Formula	Symmetry	Theory	Result
MnPdAu2	I-4m2, tetragonal	DFT (r2SCAN)	density of states at the Fermi energy including spin-orbit interaction 0.29 per eV per atom
CeRuSn	C2/m, monoclinic	DFT (r2SCAN)	density of states at the Fermi energy including spin-orbit interaction 0.66 per eV per atom
Ni6Rh5Pt	Immm, orthorhombic	DFT (r2SCAN)	density of states at the Fermi energy including spin-orbit interaction 1.07 per eV per atom; SOC-corrected cohesive energy 4.89 eV atom⁻¹
Sr2Cu4Sn3Ge	P-4m2	DFT (r2SCAN)	density of states at the Fermi energy including spin-orbit interaction 0.39 per eV per atom